Simulation summary

With r²SCAN ΔSCF on r²SCAN+rVV10 geometries, we obtain for an N atom (bonded to 3 C; one of 2 alike) of intact adsorbed 1,3-dimethylimidazol-2-ylidene on clean Co(0001) surface (adsorbed at a surface density of 1.19 × 10¹⁴ per cm²) (remark: its lab check passed, but had no case like this; the hole is probably overscreened in this small cell) a N 1s binding energy (referenced to the Fermi level, calibrated to one measured line) of 400.64 eV. Calculations on an N atom (bonded to 2 H and C, and to Si of the surface; donating 2 H bonds to Cl) of intact adsorbed aniline on Cl/Si0.5Ge0.5(100)-(2×1) with two Cl per dimer, one on each atom (adsorbed at a surface density of 0.82 × 10¹⁴ per cm²) with PBEsol ΔSCF on r²SCAN+rVV10 geometries (remark: one random arrangement of the alloy) yield a N 1s BE (vs. E_vac of the adsorbate-free surface, one-point calibration to experiment) of 406.06 eV. With PBEsol ΔSCF on r²SCAN+rVV10 geometries, we obtain for a surface N atom (bonded to 4 Ta, and to Si of the adsorbate; 0.3 Å above the adsorbate-free surface's top heavy atom) beside intact adsorbed SiH2Cl2 on TaN(100) (cubic, clean, distorted) (adsorbed at a surface density of 0.65 × 10¹⁴ per cm²) (remark: its lab check passed, but had no case like this; the thin slab distorts; the surface is metastable, as it has a lower form; the slab is probably too thin, so it may be 0.4 eV off; at best metastable, as a reacted form is lower) a N 1s binding energy (referenced to the Fermi level, calibrated to one measured line) of 398.50 eV and a N 1s CLS relative to the substrate component of -0.14 eV. Calculations on an N atom (in a molecule with no bond to the surface; bonded to 2 C; accepting an H bond from O) of intact adsorbed imidazole on (2×1)-reconstructed Si(100) surface with one Si–OH and one Si–H per dimer, all Si–OH on the same side of the row (adsorbed at a surface density of 0.85 × 10¹⁴ per cm²) with HSE06 ΔSCF on r²SCAN+rVV10 geometries (remark: the surface is metastable, as it has a lower form) yield a N 1s BE (vs. E_vac of the adsorbate-free surface, one-point calibration to experiment) of 404.24 eV. With HSE06 ΔSCF on r²SCAN+rVV10 geometries, we obtain for an N atom (in C2H6N; bonded to 2 C, and to Ti of the surface) of reacted Hf(NMe2)4 (split into C6H18HfN3 (on O and Ti) and C2H6N (on Ti)) on bare (110) surface of rutile TiO2 (adsorbed at a surface density of 0.87 × 10¹⁴ per cm²) (remark: its lab check passed, but had no case like this; other products may be lower) a N 1s BE (vs. E_vac of the adsorbate-free surface, one-point calibration to experiment) of 403.78 eV. Calculations on an N atom (in C2H10N3Si; bonded to 2 C and Si) of the adsorbed product of the step N-SiH(NMe2)2* + N2H4 → N-SiH(NMe2)(NHNH2)* + HNMe2 (earlier: SiH(NMe2)3 binds at N-H and loses NMe2 as HNMe2) on β-Si3N4(0001) with 6.0 NH2 and 6.0 NH per nm² (coverage 0.67 per nm²) with HSE06 ΔSCF on r²SCAN+rVV10 geometries (remark: its lab check passed, but had no case like this; the product may have lower forms) yield a N 1s BE (vs. E_vac of the adsorbate-free surface, one-point calibration to experiment) of 402.78 eV and a N 1s CLS relative to the substrate component of 2.34 eV. With HSE06 ΔSCF on r²SCAN+rVV10 geometries, we obtain for an N atom (bonded to 2 C and Si, and to In of the surface) of intact adsorbed SiMe3(NMe2) on bare In0.5Ga0.5As(110) (coverage 0.69 per nm²) (remark: its lab check passed, but had no case like this; the alloy is an ordered stand-in) a N 1s BE (vs. E_vac of the adsorbate-free surface, one-point calibration to experiment) of 404.16 eV. With r²SCAN ΔSCF on r²SCAN+rVV10 geometries, we obtain for an N atom (in C6H18N3Ti; bonded to 2 C and Ti, and to In of the surface; one of 2 alike) of the adsorbed product of the step O-H* + Ti(NMe2)4 → O-Ti(NMe2)3* + HNMe2 on bixbyite (Ia-3) In2O3 with a hydroxylated (111) face carrying bridging OH at an areal density of 3.4 nm⁻² (adsorbed at a surface density of 0.56 × 10¹⁴ per cm²) (remark: its lab check passed, but had no case like this; the product may have lower forms) a N 1s BE (vs. E_vac of the adsorbate-free surface, one-point calibration to experiment) of 402.36 eV. With HSE06 ΔSCF on r²SCAN+rVV10 geometries, we obtain for an N atom (in C6H17HfN2O; bonded to 2 C and Hf) of the adsorbed product of the step O-Hf(NEtMe)3* + H2O → O-Hf(NEtMe)2(OH)* + HNEtMe (earlier: Hf(NEtMe)4 binds at O-H and loses NEtMe as HNEtMe) on hydroxylated monoclinic ZrO2(-111), with 4.5 bridging OH per nm² (coverage 0.75 per nm²) (remark: its lab check passed, but had no case like this; the product may have lower forms) a N 1s BE (vs. E_vac of the adsorbate-free surface, one-point calibration to experiment) of 402.27 eV. Calculations on an N atom (in C8H19HfN2O2; bonded to 2 C and Hf; one of 2 alike) of the adsorbed product of the step O-Hf(NEtMe)3* + AcOH → O-Hf(NEtMe)2(OAc)* + HNEtMe (earlier: Hf(NEtMe)4 binds at O-H and loses NEtMe as HNEtMe) on α-cristobalite SiO2(101) with 4.9 Q³ silanols/nm² (adsorbed at a surface density of 0.61 × 10¹⁴ per cm²) with r²SCAN ΔSCF on r²SCAN+rVV10 geometries (remark: its lab check passed, but had no case like this; the product may have lower forms) yield a N 1s BE (vs. E_vac of the adsorbate-free surface, one-point calibration to experiment) of 402.69 eV. With r²SCAN ΔSCF on r²SCAN+rVV10 geometries, we obtain for an N atom (bonded to 2 C and Zr, and to Hf of the surface; one of 2 alike) of intact adsorbed Zr(NMe2)4 on fluorinated m-HfO2(-111) at a coverage of 18.3 F atoms nm⁻² (adsorbed at a surface density of 0.76 × 10¹⁴ per cm²) (remark: its lab check passed, but had no case like this; the surface is metastable, as it has a lower form; a bond of the surface opens) a N 1s BE (vs. E_vac of the adsorbate-free surface, one-point calibration to experiment) of 404.87 eV. Calculations on a surface N atom (bonded to 2 H and 3 Ti; donating 2 H bonds to N; 0.2 Å above the adsorbate-free surface's top heavy atom) beside adsorbed atomic H on fully NH-covered TiN(111), with NH on the N sites that continue the bulk lattice (adsorbed at a surface density of 1.08 × 10¹⁴ per cm²) with PBEsol ΔSCF on r²SCAN+rVV10 geometries (remark: its lab check passed, but had no case like this; an idealized termination; the hole is probably overscreened in this small cell) yield a N 1s binding energy (referenced to the Fermi level, calibrated to one measured line) of 398.35 eV and a N 1s CLS relative to the substrate component of 0.92 eV. Calculations on an N atom (in C12H30HfN3; bonded to 2 C and Hf; one of 3 alike) of reacted Hf(NEt2)4 (split into C12H30HfN3 (on O) and C4H10N (on Mo)) on Mo(110) surface with a 1/2 ML (2×1) oxygen overlayer in threefold sites (adsorbed at a surface density of 0.55 × 10¹⁴ per cm²) with r²SCAN ΔSCF on r²SCAN+rVV10 geometries (remark: its lab check passed, but had no case like this; other products may be lower) yield a N 1s binding energy (referenced to the Fermi level, calibrated to one measured line) of 397.43 eV. Calculations on an N atom (bonded to 2 C and Zr; accepting an H bond from O; one of 4 alike) of intact adsorbed Zr(NMe2)4 on 4H-SiC(0001), with one OH on each top Si atom (coverage 1.02 per nm²) with PBEsol ΔSCF on r²SCAN+rVV10 geometries (remark: its lab check passed, but had no case like this; an idealized termination; at best metastable, as a reacted form is lower) yield a N 1s BE (vs. E_vac of the adsorbate-free surface, one-point calibration to experiment) of 402.80 eV. Calculations on an N atom (bonded to 2 C and Sn, and to Cu of the surface; one of 2 alike) of intact adsorbed Sn(NMe2)4 on clean Cu(111) surface (adsorbed at a surface density of 0.67 × 10¹⁴ per cm²) with RPBE ΔSCF on r²SCAN+rVV10 geometries (remark: its lab check passed, but had no case like this; partly dissociated, with a bond stretched by over 18%; at best metastable, as a reacted form is lower) yield a N 1s binding energy (referenced to the Fermi level, calibrated to one measured line) of 397.25 eV. With PBEsol ΔSCF on r²SCAN+rVV10 geometries, we obtain for a surface N atom (bonded to 3 Ga, and to Si of the adsorbate; level with the adsorbate-free surface's top heavy atom) beside intact adsorbed SiF4 on bare GaN(10-10) (coverage 1.01 per nm²) (remark: its lab check passed, but had no case like this; partly dissociated, with a bond stretched by over 18%) a N 1s BE (vs. E_vac of the adsorbate-free surface, one-point calibration to experiment) of 402.66 eV and a N 1s CLS relative to the substrate component of 0.58 eV. With r²SCAN ΔSCF, we obtain for an N atom (bonded to 6 Ti at 2.08 to 2.25 Å; 2.8 Å from the defect's centre; 4.4 Å into the electrode from the electrode's other outer plane) at an N vacancy (4.4 Å into the electrode from the electrode's outer plane) in a stack of TiN(001)/monoclinic HfO2(010)/TiN(001) capacitor with excess oxygen (7.5 atoms/nm²) (remark: atoms' shifts narrowly missed their lab check; one small model of the interface) a N 1s BE (vs. EF, calibrated to one measured line) of 397.00 eV and a N 1s core-level shift relative to the mean binding energy inside the defect-free electrode of -0.06 eV.